Simulation summary

Cs₂RbAsBr₆ in Fm3̄m, (001) biaxial strain, ε = +0.5% | PBEsol | volume 39.3 Å³ per atom
Ba₂AsTaO₆ in P4/mmm, in the unit cell of Ba₂SbTaO₆ | LAK | density of states within about 0.2 eV of the Fermi level 0.046 states/eV per atom